{"compound": "intermetallic Y3LiAl2", "space_group": "P4/mmm, No. 123", "method": "HSE06", "polycrystalline shear modulus in the Voigt-Reuss-Hill approximation [GPa]": 35.85, "Young's modulus E in the Hill approximation [GPa]": 86.24, "c11 [GPa]": 80.84, "c12 [GPa]": 31.70, "c13 [GPa]": 35.93, "c33 [GPa]": 67.40}
{"compound": "YCo2P2", "space_group": "I4/mmm", "method": "HSE12s", "lowest zone-center optical phonon frequency (negative if imaginary) [cm-1]": 152.8}
{"compound": "TiNb3B4", "space_group": "Pmm2", "method": "PBEsol", "remark": "without LO-TO splitting", "highest-frequency Γ mode without LO–TO splitting [cm-1]": 673}
{"compound": "CrCu8", "space_group": "I4/mmm", "method": "r²SCAN", "lowest zone-center optical phonon frequency (negative if imaginary) [cm-1]": 131.2}
{"compound": "Ba2YTaO6 (barium yttrium tantalate)", "space_group": "C2/m, No. 12", "method": "HSE06", "electron effective mass [m_0]": 0.61}
{"compound": "intermetallic LiScPtSn", "space_group": "F-43m, No. 216", "method": "PBEsol", "remark": "without LO-TO splitting", "highest-frequency Γ mode without LO–TO splitting [cm-1]": 371}
{"compound": "intermetallic Sc2RuCu2", "space_group": "I4/mmm, No. 139", "method": "r2SCAN+SOC", "density of states N(E) averaged over approximately EF ± 0.2 eV [states/eV per atom]": 0.409}
{"compound": "intermetallic Hf3Ti2In", "space_group": "Cmmm, No. 65", "method": "MS-PBEl", "atomic volume [Å3/atom]": 20.2}
{"compound": "Al1 N1 Si1 Zr1", "space_group": "P63mc, No. 186", "system": "on the lattice of AlTiSiN", "method": "PBEsol", "phonon-limited basal-plane resistivity at 300 K [uOhm cm]": 34.57, "phonon-limited electrical resistivity ρc at 300 K [uOhm cm]": 89.21, "EPC constant λ": 0.875, "electronic mean free path ℓ at 300 K [nm]": 2.745}
{"compound": "Ba2 Cu1 F1 O2", "space_group": "R-3m, No. 166", "method": "HSE06", "theoretical band-gap energy [eV]": 3.91}
{"compound": "beta-GaS", "space_group": "P63/mmc", "system": "+3% uniaxial strain along [11-20], other dimensions held", "method": "rVV10", "strain energy [meV/atom]": 6.268, "uniaxial normal stress (compression negative) [GPa]": 2.904}
{"compound": "TiV3Mo2Ru2N4", "space_group": "C2", "method": "LDA", "density of states N(E) averaged over approximately EF ± 0.4 eV [states/eV per atom]": 0.695}
{"compound": "intermetallic ZrV2Mo3", "space_group": "P2/m, No. 10", "method": "SevenNet-0 (machine-learned potential)", "ω_max(Γ) of the simulation cell [cm-1]": 238.7}
{"compound": "calcium cobalt oxide (Ca2CoO3)", "space_group": "P-3m1, No. 164", "method": "PET-OMat-S (machine-learned potential)", "remark": "without LO-TO splitting", "highest-frequency Γ mode without LO–TO splitting [cm-1]": 511}
{"compound": "intermetallic Zr2AuZn", "space_group": "Cmmm, No. 65", "method": "PET-OMat-S (machine-learned potential)", "bulk modulus K [GPa]": 110}
{"compound": "cadmium yttrium scandium carbide (CdY2ScC)", "space_group": "P4/mmm, No. 123", "method": "WC", "density of states N(E) averaged over approximately EF ± 0.2 eV [states/eV per atom]": 0.854}